{"formula": "16-formula-unit anatase TiO2 cell containing 1 substitutional Sc_Ti and 1 interstitial H_i", "case": "lowest-energy configuration found, zero stress, space group Pm", "xc": "DD-PBE0 on r2SCAN+rVV10 geometries", "remark": "not checked against measurements", "calculated VBM–CBM gap [eV]": 3.6}